{"compound": "orthorhombic Mo4Ir2PtAg", "space_group": "Pmm2", "system": "(001) plane strained biaxially by +2.25%", "method": "r²SCAN", "volume [Å³/atom]": 15.6}
{"compound": "orthorhombic dialuminum triselenide (Al2Se3)", "space_group": "Pna2_1", "expt.": "Al2Se3 (α): band gap = 3.1 eV", "method": "HSE", "computed energy band gap [eV]": 1.87}